DFT results

HgP2 (P-3m1) was studied in r2SCAN+D4, where its net magnetic moment equals 0.00 μB/atom.

Mg2Si2AsP3 (C2) was studied in r²SCAN, where its density equals 2.64 g/cm³, its energy above competing phases equals 3 meV/atom and its cohesive energy equals 3.72 eV/atom.

Within r²SCAN, Ag2ZnIn2S5 (Cm) is found to have a density of 4.74 g/cm³, an energy above competing phases of 21 meV/atom and a cohesive energy of 3.30 eV/atom.

MgGa5O8 (F-43m) was studied in r²SCAN, where its bulk modulus equals 182 GPa.

Ti2GaSi3 (13-1) (C2) was studied in r²SCAN, where its surface energy equals 1.64 J/m2.

Zr5In4 (P63/mcm) was studied in GGA-PBEsol, where its density equals 7.80 g/cm³, its energy above competing phases equals 33 meV/atom and its states at Fermi level equals 1.02 per eV per atom.

Measurements on YTaO4 (M' monoclinic, P2/c) find a density of 7.55 g/cm³ (lightly doped phosphor). Within r²SCAN, M'-YTaO4 is found to have a density of 7.52 g/cm³, an energy above competing phases of -65 meV/atom and a cohesive energy of 7.44 eV/atom.

Within GGA-PBEsol, NbCo2B (P21/c) is found to have a formation energy of -0.51 eV/atom.

Within r2SCAN+rVV10, Bi3Se2S (P-3m1) is found to have a formation energy of -0.34 eV/atom.

Within r2SCAN+DMFT at 600 K with a fixed double counting, paramagnetic, with an assumed rate for phonons, Ti2Mn3Ge (P63/mmc) is found to have a resistivity at 600 K by DMFT of 97 μΩ cm.

Within r2SCAN+rVV10, Ca2Cu2HfS5 (C2/m) is found to have a volume of 18.9 Å³/atom.

TlLaSe2 (R-3m) was studied in Boltzmann equation in r2SCAN+rVV10, where its share of the lattice thermal conductivity that is tunnelling between modes at 300 K by the Boltzmann equation in r2SCAN equals 5.00 %, its ratio of the best direction's lattice thermal conductivity to the worst's at 300 K by the Boltzmann equation in r2SCAN equals 1.46, its lattice thermal conductivity in its worst direction at 300 K by the Boltzmann equation in r2SCAN equals 1.03 W/(m K), its mean width of the phonons, as a share of their frequency, at 300 K by the Boltzmann equation in r2SCAN equals 2.70 % and its mean lattice thermal conductivity at 300 K by the Boltzmann equation in r2SCAN equals 1.35 W/(m K).